## In1 Mn4 Zr1 (#216), spin arrangement: tetrahedral
HSE06 results
remark: doubtful: it includes the strain energy of another functional's geometry
energy relative to the ferromagnetically initialized state: -30.88 meV per Mn atom

## Cu1 Fe1 Hf2 (#123)
HISS results
V/N: 16.2 Å3/atom

## In2 Mo1 O8 Sb1 (#65)
PBEsol+SOC results
maximum spin magnetic moment on a single atom: 0.798 μ_B
maximum absolute local orbital moment: 0.018 μ_B

## strontium manganite (SrMnO₃) (#167), spin-paired calculation
r²SCAN+SOC results
mean density of states in a window of roughly ±0.2 eV centred on E_F: 1.167 states/eV per atom

## C₁₂H₁₀CuN₁₂ (#2), ε_biax = +1.5% in the (001) plane
PBEsol+DMFT results
largest persistent d-electron local moment in the paramagnet: 0.717 μ_B
maximum short-time (τ = 0) d-shell moment: 0.875 μ_B

## Re4 Ta1 Ti1 (#216)
WC results
calculated bandgap: 0.00 eV

## Al4 Co2 Rh1 Ru1 (#139), ε_biax = -1.5% in the (001) plane
PBEsol results
mean density of states in a window of roughly ±0.2 eV centred on E_F: 0.280 states/eV per atom
strain energy: 6.987 meV/atom
half-trace of the in-plane stress tensor (compression negative): -6.213 GPa

## K2ScH5 (P4/mmm)
PET-OMat-S (machine-learned potential) results
V/N: 19.9 Å3/atom

## Ag4TiGeSe2Te4 (Cm)
r²SCAN-L results
remark: doubtful: it includes the strain energy of another functional's geometry
ΔH_f: -0.27 eV per atom

## Cd1 Cu2 O4 Sn1 (#25)
PBEsol results
mean density of states in a window of roughly ±0.2 eV centred on E_F: 0.345 states/eV per atom
spin polarization P close to the Fermi level: -1.36 %
maximum spin magnetic moment on a single atom: 0.424 μ_B

## Co3 Nb1 V2 (#123)
SevenNet-0 (machine-learned potential) results
remark: doubtful: it relaxed to a cell whose proportions differ from the given one's by over 8%
elastic stiffness coefficient c44: 59.84 GPa
Poisson's ratio ν_H in the Hill approximation: 0.426
longitudinal wave speed c_L in a polycrystal: 4.950 km/s
transverse elastic wave velocity in the polycrystal: 1.774 km/s
elastic Debye temperature θ_D: 258.4 K

## HfWSeTe3 (Pm)
rVV10 results
compression modulus: 34 GPa